DFT (PBE) predicts that BaSrTi2O6 (space group P4/mmm) (-1.5% biaxial strain in the (001) plane) has a CBM effective mass of 0.58 m₀.

DFT (PBEsol) gives Li<sub>2</sub>TaNbO<sub>6</sub> (space group R-3) (biaxially strained by +2% in the (0001) plane) a CBM effective mass of 0.59 m₀.

revTPSS gives SrMgOS (space group R3m) a CBM effective mass of 0.31 m₀.

DFT-LDA gives an ultrathin sheet of WMoS<sub>3</sub>Se (in-plane uniaxial ε = -1.6%, ⊥ shortest lattice translation) a CBM effective mass of 0.43 m₀.

mBJ predicts that ordered Si<sub>0.5</sub>Ge<sub>0.5</sub>O<sub>2</sub> (space group P2<sub>1</sub>/c) ((001) plane strained biaxially by +2.25%, remaining dimensions unchanged) has a CBM effective mass of 0.38 m₀.

DFT (PBE) gives Sr<sub>2</sub>HfTiO<sub>6</sub> (space group I4/m) (biaxially strained by +1.2% in the (001) plane) (remark: doubtful) a CBM effective mass of 0.78 m₀.

DFT (PBE) predicts that an ultrathin sheet of ordered In<sub>0.75</sub>Ga<sub>0.25</sub>S (+1% equibiaxial in-plane strain) has a CBM effective mass of 0.24 m₀.

DFT (PBEsol) gives YInN<sub>2</sub> (space group R-3m) a CBM effective mass of 0.18 m₀.

DFT (PBE) predicts that ordered Zr<sub>0.5</sub>Ti<sub>0.5</sub>O<sub>2</sub> (space group P-4m2) (at 6 gigapascals) (remark: doubtful) has a CBM effective mass of 1.00 m₀.

DFT (PBE) predicts that HfZrTi<sub>2</sub>O<sub>8</sub> (space group C222) (remark: doubtful) has a CBM effective mass of 0.80 m₀.

WC gives Y<sub>2</sub>In<sub>3</sub>AlN<sub>6</sub> (space group Cm) a CBM effective mass of 0.09 m₀.

DFT (PBEsol) predicts that Zn2InAl3O8 (space group R-3m) has a CBM effective mass of 0.30 m₀.

RPBE gives an ultrathin sheet of ordered Bi<sub>2</sub>Te<sub>1.5</sub>Se<sub>1.5</sub> (+1.5% equibiaxial in-plane strain) a CBM effective mass of 0.10 m₀.

DFT (PBEsol) gives Na<sub>3</sub>V<sub>6</sub>N<sub>11</sub> (space group P4bm) (-3% [100] uniaxial strain, lateral dimensions fixed) a CBM effective mass of 1.67 m₀.

PBEsol+U gives Ti3GeO8 (space group P2) (on the lattice of Sn3GeO8) a CBM effective mass of 1.33 m₀.

DFT (PBEsol) gives WTeMoO<sub>9</sub> (space group P3m1) (+4.5% [0001]/[1-100] shear strain) (remark: doubtful) a CBM effective mass of 0.87 m₀.

DFT (PBEsol) predicts that NaAs (space group P2<sub>1</sub>2<sub>1</sub>2<sub>1</sub>) has a CBM effective mass of 0.30 m₀.

DFT (PBEsol) predicts that TiGeSiO<sub>6</sub> (space group P2) has a CBM effective mass of 2.84 m₀.

DFT (PBEsol) gives cinnabar-type HgSe (space group P3<sub>2</sub>21) a CBM effective mass of 1.18 m₀. In the lab, HgSe (F-43m) shows an electron mass of 0.03 m_e (density-of-states).

DFT (PBE) predicts that Ba<sub>3</sub>Ti<sub>2</sub>SnO<sub>9</sub> (space group Cmmm) (-2.4% [100] uniaxial strain) (remark: doubtful) has a CBM effective mass of 1.45 m₀.

BLYP predicts that α-Cs3Sb2Cl9 (space group P321) has a CBM effective mass of 1.07 m₀.

DFT (PBE) gives CaHgGeSe<sub>3</sub> (space group P-6) (remark: doubtful) a CBM effective mass of 1.54 m₀.

DFT (PBEsol) gives SrPbZr<sub>2</sub>S<sub>6</sub> (space group Pmm2) a CBM effective mass of 0.34 m₀.

DFT (PBEsol) gives ordered Sn<sub>0.5</sub>Si<sub>0.5</sub>O<sub>2</sub> (space group I-4) a CBM effective mass of 0.60 m₀.